Computed values

Calculations on monoclinic Pb4O2SBr2 in C2/m, No. 12 with rSCAN yield a reciprocal of the direction-averaged inverse hole effective mass of 1.454 m_e.
With DFT (LDA), we obtain for orthorhombic zirconium indium antimonide ZrInSb2 in Amm2, No. 38 a density of states within about 0.2 eV of the Fermi energy of 0.331 states/eV per atom and a mean magnitude of the group velocity on the Fermi surface of 6.798 10⁵ m/s.
Calculations on GaAl4As2Sb3 in I-4m2 with DFT-PBEsol (remark: doubtful) yield an electron effective mass m* of 0.18 m_e.
Calculations on tetragonal LuSbO4 in I4_1/a, No. 88 with DFT-r2SCAN yield an electron effective mass m* of 0.37 m_e.
Calculations on hexagonal magnesium yttrium silver silicide Mg3Y3AgSi2 in P-62m, No. 189 with DFT-PBEsol yield a ΔHf of -0.6 eV/atom.
Calculations on tetragonal Na2KPS4 in I-42m, No. 121 (on the lattice of Na2TlPS4) with DFT-PBEsol (remark: without LO-TO splitting) yield a highest phonon wavenumber at q = 0 (without LO–TO splitting) of 532 cm⁻¹.
With PBE0, we obtain for tetragonal thallium nickel bromide Tl2NiBr5 in I4mm, No. 107 (remark: doubtful: the step to a band edge, which was taken from another method's bands, may not hold here) a calculated E_gap of 1.5 eV.
Calculations on rhombohedral Pt3S4O2 in R3, No. 146 with DFT (LDA) (remark: doubtful: it relaxed to a cell whose proportions differ from the given one's by over 8%) yield a volume per atom of 15 A^3/atom.
With revTPSS, we obtain for BaSb2O6 in P4/mmm a density of states within about 0.2 eV of the Fermi energy of 0.220 states/eV per atom.
With DFT-r2SCAN, we obtain for trigonal mercury(II) selenide in P3_221, No. 154 (-2.25% uniaxial strain along [1-100], other dimensions held) a strain energy Es of 1.268 meV/atom and a stress along the uniaxial loading direction (positive for tension) of -0.683 GPa.
With DD-RSH-CAM, we obtain for CdZnSeTe in R3m (+0.8% biaxial strain in the (10-10) plane) a calculated E_gap of 1.7 eV.
With HSEsol, we obtain for orthorhombic CrIr5 intermetallic in Cmmm, No. 65 a density of states within about 0.2 eV of the Fermi energy of 0.556 states/eV per atom, a spin polarization near the Fermi level of 26.34 % and a maximum site-projected spin moment of 2.824 μ_B.
With HSE12, we obtain for trigonal MgScTi intermetallic in P3m1, No. 156 (on the lattice of MgScZr) (remark: without LO-TO splitting) a highest phonon wavenumber at q = 0 (without LO–TO splitting) of 238 cm⁻¹.
With DFT (LDA), we obtain for NiAs-type ScTe in P63/mmc (+1% biaxial strain in the (11-20) plane) a lowest ω_opt(Γ) (< 0 if imaginary) of 121.7 cm⁻¹.
With HSE06+D3(BJ), we obtain for monoclinic Y4Ge2Br3Cl in Cm, No. 8 (remark: doubtful) an electron effective mass m* of 0.27 m_e.
With WC, we obtain for tetragonal Au2AgGa intermetallic in I4/mmm, No. 139 a calculated E_gap of 0.0 eV.
With AM05+U, we obtain for tetragonal La2EuCaMg2 intermetallic in I4/mmm, No. 139 a density of states within about 0.4 eV of the Fermi energy of 1.150 states/eV per atom, a spin polarization near the Fermi level of 2.17 % and a maximum site-projected spin moment of 6.809 μ_B.
Calculations on CdSnSSe in R-3m with DFT-HSE06 yield a calculated E_gap of 0.6 eV.
Calculations on monoclinic Mg6NbV2Pb3 intermetallic in C2/m, No. 12 with DFT-r2SCAN yield a calculated E_gap of 0.0 eV.
With SG4, we obtain for hexagonal barium arsenide BaAs in P-6m2, No. 187 (remark: doubtful: the gap is so narrow that the bands may be crossed or inverted) a calculated direct band gap of 0.614 eV.
Calculations on Ag2HgZrS2TeSe in P1 with DFT (LDA) yield a reciprocal of the direction-averaged inverse hole effective mass of 0.704 m_e.
With r2SCAN+D3(BJ)-ATM, we obtain for tetragonal Cd4ZnS4Te in I-4m2, No. 119 a volume per atom of 26 A^3/atom.
Calculations on Ta2AgPt5 in P4/mmm with r2SCAN+rVV10+SOC yield a density of states within about 0.2 eV of the Fermi energy of 0.324 states/eV per atom.
With HISS, we obtain for tetragonal indium metal in I4/mmm, No. 139 (+3% biaxial strain in the (100) plane, other dimensions held) a calculated E_gap of 0.0 eV. Experimentally, unstrained In (I4/mmm) has a band gap of 0 eV (a metal, no gap).
With optB88-vdW, we obtain for monoclinic scandium niobium sulfide ScNbS4 in C2/m, No. 12 (remark: doubtful: it includes the strain energy of another functional's geometry) a ΔHf of -1.3 eV/atom.
Calculations on rhombohedral Nb2IrCo3 intermetallic in R-3m, No. 166 with DFT-HSE06 yield a calculated E_gap of 0.0 eV.
With mTASK, we obtain for trigonal AcScSO6 in P312, No. 149 a reciprocal of the direction-averaged inverse hole effective mass of 1.153 m_e.
Calculations on monoclinic Lu2HfZrN2O4 in C2, No. 5 with r2SCAN+D3(BJ) yield a low-frequency dielectric constant of 36.
With DFT-HSE06, we obtain for In3Al2N2As3 in R3m a density of states within about 0.2 eV of the Fermi energy of 0.058 states/eV per atom.
With HSE06+D3, we obtain for monoclinic GeSe2O8 in C2/m, No. 12 (remark: doubtful: it relaxed to a cell whose proportions differ from the given one's by over 8%) a volume per atom of 15 A^3/atom.
Calculations on trigonal NiAuBi2 intermetallic in P-3m1, No. 164 with DFT (LDA) (remark: doubtful: differences from other cells or methods may come from unequal k-meshes, smearings or other settings; without LO-TO splitting) yield a highest phonon wavenumber at q = 0 (without LO–TO splitting) of 189 cm⁻¹.
Calculations on monoclinic Al2B2AsBi3 in C2, No. 5 (on the lattice of Ga2B2AsBi3) with DFT-HSE06 yield a calculated direct band gap of 0.563 eV.